DFT (r2SCAN) run on HfZr2Ni4Bi2Sb2 [I-42m] finished: mean onsite force constant of the hafnium atoms = 176 N/m, mean onsite force constant of the zirconium atoms = 191 N/m, mean onsite force constant of the nickel atoms = 139 N/m, mean onsite force constant of the bismuth atoms = 156 N/m, mean onsite force constant of the antimony atoms = 171 N/m
r2SCAN+rVV10 and r2SCAN run on tetragonal BaAgTeF [No. 129] finished: average energy of the polar longitudinal-optic modes = 24 meV
r2SCAN and r2SCAN+rVV10 run on tetragonal bismuth copper gallium selenide BiCu2GaSe4 [No. 121] (remark: signs depend on the cell's orientation) finished: ionic contribution to the Pockels coefficient r41 = 0.58 pm/V, ionic contribution to the Pockels coefficient r63 = -0.66 pm/V
DFT (r2SCAN) run on Ag3ScF6 [P6322] finished: percentage change in lattice constant a for a volume change of 1% = 0.71, percent change in lattice parameter c per 1% change in volume = -0.42
DFT (r2SCAN) run on pyrochlore In2Ir2O7 finished: frequency-pressure slope of the highest phonon mode = 4.8 cm-1/GPa, mode Grüneisen parameter γ(ω_max) = 1.42, γ_min for phonon modes with ω ≥ 50 cm-1 = -0.11, incompressibility = 217 GPa
HSE06+SOC run on Hf3SnO8 [P2], holes finished: thermoelectric power at 900 K and a carrier density of 1e+18 cm⁻³ = 885 uV/K, thermoelectric power at 900 K and a carrier density of 1e+19 cm⁻³ = 687 uV/K, thermoelectric power at 900 K and a carrier density of 1e+20 cm⁻³ = 488 uV/K, thermoelectric power at 900 K and a carrier density of 1e+21 cm⁻³ = 292 uV/K
hybrid DFT (HSE06) run on rhombohedral KZn(BH4)3 [No. 146] finished: high-frequency dielectric constant ε_∞ = 2.22, index of refraction = 1.49, refractive index anisotropy (Δn) = 0.074, normal-incidence reflectivity from ε_∞ = 0.039, electronic polarizability = 13.4 Å³ per formula unit
DFT (r2SCAN) run on orthorhombic SiO2 [No. 21] finished: longitudinal e_max = 0.01 C/m2, longitudinal d_max = 0.1 pC/N, maximum shear piezoelectric coefficient d = 0.5 pC/N, hydrostatic charge coefficient d_h (absolute value) = 0.0 pC/N, maximum longitudinal piezoelectric voltage coefficient g_33* = 5.0 mV m/N, highest thickness coupling coefficient k_t² = 0.0 %
r2SCAN+rVV10 run on monoclinic calcium lanthanum silver selenide Ca2LaAgSe4 [No. 10] (remark: without LO-TO splitting) finished: highest Γ-point phonon frequency = 238 cm-1
r2SCAN+U run on trigonal silver iron chromium oxide AgFeCr2O8 [No. 164] (remark: has imaginary modes) finished: frequency of the most unstable phonon mode = -80 cm-1, phonon cutoff frequency = 1036 cm-1
DFT (r2SCAN) run on LiBeN2H5F4 [Pna21] (remark: signs depend on the cell's orientation) finished: Pockels coefficient r13 = 1.06 pm/V, Pockels coefficient r51 = 1.02 pm/V, Pockels coefficient r33 = 0.95 pm/V, Pockels coefficient r23 = -0.48 pm/V, Pockels coefficient r42 = 0.37 pm/V
r2SCAN+rVV10 run on trigonal barium calcium selenide BaCa2Se3 [No. 164] (remark: without LO-TO splitting) finished: highest Γ-point phonon frequency = 248 cm-1
HSE06+SOC run on orthorhombic BaGa2O3S [No. 44], n-type carriers finished: thermoelectric power at 900 K and a carrier density of 1e+18 cm⁻³ = -504 uV/K, thermoelectric power at 900 K and a carrier density of 1e+19 cm⁻³ = -308 uV/K, thermoelectric power at 900 K and a carrier density of 1e+20 cm⁻³ = -134 uV/K
DFT (r2SCAN) run on tetragonal KBrF4 [No. 140] finished: one-dimensional r.m.s. amplitude of vibration of potassium atoms at 298 K = 0.157 Å, one-dimensional r.m.s. amplitude of vibration of bromine atoms at 298 K = 0.136 Å, one-dimensional r.m.s. amplitude of vibration of fluorine atoms at 298 K = 0.181 Å
r2SCAN+rVV10 run on monoclinic barium silver thorium selenide Ba2Ag2ThSe5 [No. 12] finished: average phonon frequency of the Ag atoms = 84 cm-1, average phonon frequency of the Ba atoms = 80 cm-1, average phonon frequency of the Th atoms = 95 cm-1, average phonon frequency of the Se atoms = 132 cm-1
DFT (r2SCAN) run on Al2S3 [I41/amd] finished: band center of the strongest IR absorption = 345 cm-1, intensity of the strongest IR band = 753 km/mol, total infrared absorption intensity = 3186 km/mol, highest polar LO phonon frequency = 508 cm-1
r2SCAN+rVV10 run on monoclinic Ba2Bi2O2Te3 [No. 12], at 300 kelvin finished: median mean free path of heat-carrying phonons = 11 nm, median speed of heat-carrying phonons = 1.4 km/s, median relaxation time of heat-carrying phonons = 9.2 ps
DFT (r2SCAN) run on monoclinic P2Te2O9 [No. 9] finished: mean linear CTE at 300 K = 9.7 ppm/K, average linear CTE (300–1000 K) = 11.3 ppm/K, mean linear CTE at 300 K (full QHA) = 10.1 ppm/K, average Gruneisen parameter at 300 K = 0.76, rate of pressure rise with temperature at constant volume at 300 K = 1.6 MPa/K, volumetric expansion from zero-point vibrations relative to the static lattice = 0.87 % of volume
DFT (r2SCAN) run on tetragonal CaSiN2 [No. 122] finished: Kurtz–Perry effective second-harmonic generation coefficient d_KP = 4.57 pm/V, d_max for E(2ω) ∥ E(ω) = 6.25 pm/V, Miller's delta = 0.095 pm/V
DFT (r2SCAN) run on Zn2(SeO3)F2 [Pnma] finished: frequency-pressure slope of the highest phonon mode = 3.9 cm-1/GPa, mode Grüneisen parameter γ(ω_max) = 0.37, γ_min for phonon modes with ω ≥ 50 cm-1 = 0.1, incompressibility = 80 GPa
r2SCAN+SOC run on Ba3HfTi2O9 [P-3m1], electrons finished: thermoelectric power at 600 K and a carrier density of 1e+18 cm⁻³ = -722 uV/K, thermoelectric power at 600 K and a carrier density of 1e+19 cm⁻³ = -524 uV/K, thermoelectric power at 600 K and a carrier density of 1e+20 cm⁻³ = -328 uV/K, thermoelectric power at 600 K and a carrier density of 1e+21 cm⁻³ = -148 uV/K
HSE06+SOC run on rhombohedral ordered CaSe0.5S0.5 [No. 166], n-type carriers finished: thermoelectric power at 900 K and a carrier density of 1e+18 cm⁻³ = -636 uV/K, thermoelectric power at 900 K and a carrier density of 1e+19 cm⁻³ = -438 uV/K, thermoelectric power at 900 K and a carrier density of 1e+20 cm⁻³ = -245 uV/K, thermoelectric power at 900 K and a carrier density of 1e+21 cm⁻³ = -88 uV/K
r2SCAN+rVV10 run on Ba2BiFeS5 [Pnma] finished: square root of the a-axis mean-square displacement of Fe at 298 K = 0.097 Å, b-axis RMS displacement of Fe at 298 K = 0.098 Å, square root of the c-axis mean-square displacement (MSD) of Fe at 298 K = 0.100 Å, square root of the a-axis mean-square displacement of S at 298 K = 0.109 Å, b-axis RMS displacement of S at 298 K = 0.109 Å, square root of the c-axis mean-square displacement (MSD) of S at 298 K = 0.114 Å
r2SCAN+SOC run on tetragonal ordered Hg0.5Zn0.5S [No. 122], n-type carriers finished: thermoelectric power at 900 K and a carrier density of 1e+18 cm⁻³ = -375 uV/K, thermoelectric power at 900 K and a carrier density of 1e+19 cm⁻³ = -193 uV/K, thermoelectric power at 900 K and a carrier density of 1e+20 cm⁻³ = -71 uV/K